{"formula": "pristine Cu(111)", "case": "surface Cu atom (bonded to 9 Cu, and to 2 C of the adsorbate; 0.1 Å above the adsorbate-free surface's top heavy atom) beside reacted MgCp2 (split into C5H5Mg (on Cu) and C5H5 (on Cu)), coverage 1.14 per nm²", "xc": "r2SCAN+rVV10", "remark": "other products may be lower", "smallest bond length d(Cu–Cu) [Å]": 2.50, "max. Cu-Cu bond distance [Å]": 2.62, "smallest r(Cu–C) to the adsorbed species [Å]": 2.30, "distance from Cu to its farthest bonded C neighbour in the adsorbate [Å]": 2.31}